Computed values

OH-terminated α-cristobalite SiO2(101) bearing 4.9 single Si–OH groups per square nanometer, W atom (in Cl3H2NW; bonded to N and 3 Cl, and to 2 O of the surface) of the adsorbed product of the step O-WCl4* + NH3 → O-WCl3(NH2)* + HCl (earlier: WCl5 binds at O-H and loses Cl as HCl), adsorbate coverage of 0.61 per nm² | r2SCAN+rVV10 (remark: the product may have lower forms) | d_W-N 1.89 Å | smallest bonded W–Cl distance 2.31 Å | longest W–Cl bond 2.36 Å | minimum adsorbate–substrate bond length d(W–O) 1.88 Å | largest W(adsorbate)–O(surface) bond distance 2.43 Å | perpendicular height above the outermost heavy atom of the adsorbate-free substrate 1.3 Å